DFT results

| crystal | symmetry | system | functional | remark | result |
|---|---|---|---|---|---|
| spinel MgGa2O4 | Fd-3m | - | PBEsol | - | max. Γ phonon freq. (computed cell) 679.1 1/cm |
| Ru2As3Bi | Pm | - | PET-OMAD-S (machine-learned potential) | - | max. Γ phonon freq. (computed cell) 298.4 1/cm |
| FeBe3 | P4/mmm | -1.6% uniaxial strain along [110] | MACE-MPA-0 (machine-learned potential) | not the ground state | max. Γ phonon freq. (computed cell) 604.3 1/cm; strain energy per atom 1.519 meV atom⁻¹; σ_uniaxial (tensile > 0) -3.929 GPa |
| HCoO2 | P21 | - | r2SCAN+rVV10 | - | max. Γ phonon freq. (computed cell) 3072 1/cm |
| ordered In0.25Ga0.5Al0.25P0.5As0.5 | Cm | - | r2SCAN | - | max. Γ phonon freq. (computed cell) 422.1 1/cm; energy of mixing ΔE_mix (reference states: In3AlP2As2 and Ga3AlP2As2, both in space group Cm) 15.31 meV atom⁻¹ |
| CaFeO2 | C2/m | - | PET-OMat-S (machine-learned potential) | - | max. Γ phonon freq. (computed cell) 585.4 1/cm |
| VCa2I6 | P-31m | - | HSE06+D3 | - | max. Γ phonon freq. (computed cell) 209.1 1/cm; largest local magnetic moment (spin contribution) 2.684 Bohr magnetons |
| AgCuGeS2Te | P1 | - | MACE-MPA-0 (machine-learned potential) | - | max. Γ phonon freq. (computed cell) 316.9 1/cm; energy of mixing ΔE_mix (reference states: Ag2GeS2Te and Cu2GeS2Te, both in space group Imm2) -1.324 meV atom⁻¹ |